DFT results

HSE06 gives the C_O–C_O center in HfO2 [Pca21] (charge +1, spin 1/2, on the O site with 4 Hf at a mean 2.18 Å and the O site with 4 Hf at a mean 2.18 Å, about C1 symmetry, nucleus: C with 1 C at 1.31 Å and 4 Hf at 2.26 to 2.86 Å, part of the defect, 1.31 Å from the atom with the most spin) (remark: the electron may be partly the host's own) an isotropic ¹³C hyperfine coupling constant of -8.12 MHz, a ¹³C anisotropic hyperfine parameter b (A∥ = a + 2b) of 22.6 MHz, a Voronoi spin population of the atom of 0.245 electrons, a s-orbital spin population in the atom's PAW sphere of 0.002 electrons and an integrated p spin density inside the atomic PAW sphere of 0.102 electrons.

HISS + transition-state theory with a kT/h prefactor gives an O vacancy near the interface of amorphous Al2O3 on β-Ga2O3(-201) (3.1 Å into the β-Ga2O3 from interface 2, total charge +1, reaction: H in the O vacancy → the vacancy + H on a nearby anion) (remark: one path at one site in one model; not checked against measurements) a log10 of the forward rate constant (s⁻¹) from the ZPE-corrected barrier at 125 °C of -19.0, a log10 of the forward rate constant (s⁻¹) from the ZPE-corrected barrier at 400 °C of -5.7, a zero-point-corrected log10 of the reverse reaction rate in s⁻¹ at 125 °C of -0.4 and a zero-point-corrected log10 of the reverse reaction rate in s⁻¹ at 400 °C of 5.3.

PBEsol on HSE06 geometries predicts that interstitial H next to interstitial H in ZrSiO4 [I41/amd] (charge +1, spin 1/2, about C1 symmetry, nucleus: O with 1 Si at 1.61 Å and 2 Zr at 2.17 to 2.20 Å, 2.17 Å from the atom with the most spin) (remark: this charge is never the stable one; the sign means little, as η is near 1) has an electric quadrupole interaction constant eQV_zz/h of O-17 of 2.36 MHz.

r2SCAN+rVV10 predicts that the etch reaction NiF2(s) + NH3(g) → NiF2(NH3)(g) of NiF2 bulk [P42/mnm] has an overall ΔE per removed atom of 2.23 eV.

harmonic transition-state theory on r2SCAN+rVV10//rev-vdW-DF2 predicts that the reaction Zr(CH3)2Cp2* + H* → Zr(CH3)Cp2* + CH4* on Al-terminated D023-ZrAl3(110) (remark: the same calculation in rev-vdW-DF2 missed its lab check on barriers; the barrier may be far too high, as the path may not begin at the reactant's lowest pose) has a log10 k_fwd (s⁻¹ per site, unit coverages) at 200 °C of 1.8, a log10 k_fwd (s⁻¹ per site, unit coverages) at 300 °C of 3.7, a log10 k_fwd (s⁻¹ per site, unit coverages) at 400 °C of 5.0 and a log10 of the site-normalized backward rate constant in s⁻¹ at unit coverages, 300 °C of -5.1.

ωB97M-V/SMD//B3LYP-D4 gives the aqueous cleavage of the Si-O bond of Si(OSiH3)3-OH (a cluster model of SiO2) by water (helped by F⁻) (3 further explicit waters, etchant at 1 mol/L, associative path) (remark: this method missed its lab check) a free energy of the pre-reaction complex with respect to the isolated reactants at 25 °C of 17.1 kJ mol⁻¹, a free energy of activation from the separated reactants to the first transition state at 25 °C (Si–O bond formation with 2 hydrogen transfers) of 72.4 kJ mol⁻¹, a Gibbs free energy of the first intermediate (adduct) relative to the separated reactants at 25 °C of 56.2 kJ mol⁻¹, a G(TS2, 2 H transfers) − G(separated reactants) at 25 °C of 69.4 kJ mol⁻¹, a G_rel of intermediate 2 (adduct, 25 °C, reference: reactants at infinite separation) of 52.5 kJ mol⁻¹ and a free energy at 25 °C of the third activated complex (cleavage of the Si-O bond) with the separated reactants taken as zero of 54.4 kJ mol⁻¹.

r2SCAN-D4//ωB97X-D3(BJ) predicts that the entrance complex for the HfF3 + SiCl3F abstraction channel of the gas-phase HfF4 + SiCl3 reaction (total electron spin 1/2) (remark: not checked against measurements; strong spin-orbit coupling is left out) has an enthalpy relative to the separated reactants at 298 K of -21.0 kJ mol⁻¹.

TASK gives an N vacancy decorated with 2 H atoms in the interfacial region of Si3N4 on the polar faces of Al0.25Ga0.75N (1.2 Å on the a-Si3N4 side of interface 1, Al0.25Ga0.75N(0001) metal face) (remark: one site in one model; a metastable level in HSE06; the same calculation in HSE06 missed its lab check) a (0/-1) charge transition level above the VBM of Al0.25Ga0.75N of 2.54 eV.

HSE06 on r2SCAN geometries predicts that an O atom (bonded to 1 In and 2 Zn; to 2 In and 2 Zn without the defect; 3.48 Å from the defect) at an O vacancy (charge 0; the missing O was bonded to 3 In and 1 Zn; nearest metals In at 1.6 Å, Zn at 1.8 Å, In at 2.0 Å, In at 2.9 Å and In at 3.7 Å) in amorphous InZnO_x (In/Zn = 2/1) (remark: such values missed their lab check; a learned potential made the glass; includes a lasting rearrangement of the glass) has a ¹⁷O C_Q of 3.82 MHz.

HISS gives the N_O–Li_i center in alpha-quartz SiO2 (total magnetization (μB): 1 for q = -1, 0 for q = -2, metastable minimum for q = -2) (remark: one charge is never the lowest (negative U); a lower electronic state was found; the pair isn't bound at some charges; such values missed their lab check) a PL FWHM (0 K, hole capture, initial charge -2) of 0.76 eV.

r2SCAN+rVV10 gives ZrO2:(Ga,V) in the polar Pca2₁ phase, on 3.12% and 3.12% of cation sites respectively (no applied stress, Zr30GaVO64 quasirandom supercell (one configuration), homogeneous reversal via polar-spacer layer interchange) a saddle-point volume per cation site of 33.89 Å3 and a calculated energy band gap (at the transition state) of 2.43 eV.

PBEsol on r2SCAN geometries predicts that the Cr_Al defect in TiAlN2 [I41/amd] (alloy with ordered site occupancies) has a local magnetic moment on Cr of 1.21 μ_B.

transition-state theory on rev-vdW-DF2//r2SCAN+rVV10 gives the reaction TiCl4 → TiCl3* + Cl* (dissociative adsorption) on pristine amorphous InGaZnO4 (simulation cell of area 1.16 nm²) (remark: r2SCAN+rVV10 missed its lab check on barriers; a lower path may exist; one patch of a glass that a learned potential made) a log10(k/s⁻¹) from the adsorbed state at 100 °C of 7.7, a log10(k/s⁻¹) from the adsorbed state at 200 °C of 8.7, a log10(k/s⁻¹) from the adsorbed state at 300 °C of 9.4 and a log10(k/s⁻¹) from the adsorbed state at 400 °C of 9.8.

optB88-vdW//rev-vdW-DF2 predicts that surface-bound CH3OH on aluminum-terminated Ni2Al3(10-11) (remark: the same calculation in rev-vdW-DF2 missed its lab check on binding energies) has a ΔG of adsorption at 200 °C and a pressure of 10 Pa, harmonic adsorbate model of 0.22 eV, a ΔG of adsorption at 300 °C and a pressure of 10 Pa, harmonic adsorbate model of 0.46 eV and a ΔG of adsorption at 400 °C and a pressure of 10 Pa, harmonic adsorbate model of 0.69 eV.

harmonic transition-state theory on optB88-vdW//rev-vdW-DF2 predicts that the surface dissociation step CoF2* + * → CoF* + F* on Co/Si-terminated CoSi2(110) (remark: the same calculation in rev-vdW-DF2 missed its lab check on barriers) has a lg(k_fwd/s⁻¹) at 200 °C of 8.0, a lg(k_fwd/s⁻¹) at 300 °C of 9.0, a lg(k_fwd/s⁻¹) at 400 °C of 9.7 and a log10 of the site-normalized backward rate constant in s⁻¹ at unit coverages, 300 °C of -0.1.

r2SCAN gives the Al_Si–Cr_i center in diamond cubic Si [Fd-3m] (total spin moment of 4 μB in the +1 charge state and 5 μB in the 0 charge state) (remark: this method missed its lab check) an E(+/0) - E_VBM of 0.13 eV and an E_CBM - E(+/0) of 0.64 eV.

DD-PBE0 on HSE06 geometries gives the Ga_Zr–N_O center in monoclinic ZrO2 (charge +1, spin 1/2, on the O site with 3 Zr at a mean 2.09 Å, about C1 symmetry, nucleus: Zr with 7 O at 2.01 to 2.38 Å and 1 N at 2.95 Å, 2.95 Å from the atom with the most spin) (remark: this charge is never the stable one) a C_Q(⁹¹Zr) of -38.8 MHz and a Voronoi spin population of the atom of 0.005 electrons.

harmonic transition-state theory on r2SCAN+rVV10//rev-vdW-DF2 predicts that the reaction Mo(CH2CHCH2)Cp(CO)2* → Mo(CH2CCH2)Cp(CO)2* + H* on Mo(321) precovered with 1.8 CH2CHCH2 per nm² (1.67 nm² cell) (remark: the same calculation in rev-vdW-DF2 missed its lab check on clean surfaces' barriers; the layer rearranges into a higher form than its reference, and a lower one may exist; an adsorbate's ring lies on the surface, and has nearly left its metal; the search may have missed a lower arrangement of the layer; may be too fast, as any rise to the separated fragments isn't counted) has a lg(k_fwd/s⁻¹) at 200 °C of 3.4, a lg(k_fwd/s⁻¹) at 300 °C of 5.3 and a lg(k_fwd/s⁻¹) at 400 °C of 6.6.

r2SCAN with HSE06 band edges gives the C_Zn defect in MgZn7Se8 [F-43m] (ordered alloy, 24g Wyckoff site, 4-fold Se coordination, average bond length 2.46 Å) a no-phonon line energy for hole trapping by the defect in charge state 0 of 1.29 eV, a Franck–Condon relaxation energy on hole trapping by the 0 charge state of 0.58 eV, a mean phonon energy ħω for hole capture at q = 0 of 19 meV, a lower limit on the Huang–Rhys factor for hole capture by a center of charge 0 of 29.8, a classical hole capture barrier (q = 0) of 0.22 eV and a PL FWHM (300 K, hole capture, initial charge 0) of 0.42 eV.

DD-RSH-CAM predicts that the Pt_Ga defect in Ga7AlAs8 [F-43m] (ordered alloy, Wyckoff position 4a, coordinated by 4 As at an average distance of 2.46 Å) (remark: spin-orbit coupling matters here, and is left out; less sure for a partly filled d or f shell) has an E(+/0) - E_VBM of 0.37 eV, an E_CBM - E(+/0) of 1.34 eV, an E(0/−) - E_VBM of 0.81 eV, an E_CBM - E(0/−) of 0.90 eV, an E(−/2−) - E_VBM of 1.30 eV and an E_CBM - E(−/2−) of 0.40 eV.

r2SCAN+rVV10 gives a gain peak (mostly the scissor of CH2 bonded to three Ru) in the infrared difference spectrum (after less before, reacting groups only, field normal to the surface, 20 cm-1 line width) of the step Me* → CH2* + H* (earlier: Me is adsorbed alone) on bare Ru(0001) (1.0 nm² cell) (remark: not checked against measurements; the product may have lower forms) an IR intensity gained per cell (single-line equivalent at equal height) of 4.1 km/mol.

r2SCAN predicts that the P_Si–Va_Si center in zircon-type HfSiO4 (charge 0, C1 symmetry, atom: the defect's P, with 4 O as neighbours) has a largest principal self-force constant with all other atoms frozen of 74.6 eV/Å², a second-largest eigenvalue of the single-atom Hessian (all other atoms frozen) of 59.0 eV/Å² and an on-site force constant along the softest direction (all other atoms fixed) of 54.3 eV/Å².

LAK on r2SCAN geometries gives an O atom (bonded to 4 In; 3.95 Å from the defect) at interstitial H (charge -1; as H on metal; nearest metals In at 1.8 Å, Zn at 2.7 Å, In at 2.9 Å, In at 3.3 Å and Ga at 3.3 Å) in amorphous oxide with a metal composition of In:Ga:Zn = 10:1:1 (remark: such values missed their lab check; a learned potential made the glass; the structure isn't a minimum in HSE06; usually not the lowest form at this charge) a ¹⁷O C_Q of -1.17 MHz.

r2SCAN on r2SCAN+rVV10 geometries gives the reaction Ge-O + HCl → Ge-Cl + H-O of one molecule with one Ge-O bond in non-crystalline GeO2 (for cleavage of one 1.75 Å bond selected for a low transition-state energy, where the attacked Ge has 4 O neighbors and the departing O has 2 Ge neighbors, with an Ge–O–Ge angle of 119°) (remark: the same calculation in r2SCAN+rVV10 missed its lab check on reaction energies; a learned potential made the glass) a reaction energy relative to the gas-phase molecule and the pristine glass (negative = exothermic) of -0.18 eV.